First-principles data

Calculations on Sr₂SeH₂ in I4/mmm (on the lattice of Sr2TeH2) with r²SCAN yield a lowest optical phonon at the zone centre (negative if imaginary) of 56.15 cm⁻¹, a mean electronic relative permittivity of 4.481, a long-wavelength refractive index (mean over directions) of 2.117 and a birefringence (extraordinary less ordinary index) of -0.011.
Calculations on dimagnesium silicide (Mg₂Si) in Fm3̄m (+2.4% uniaxial strain along [001]) with r²SCAN yield a lowest optical phonon at the zone centre (negative if imaginary) of 242.7 cm⁻¹.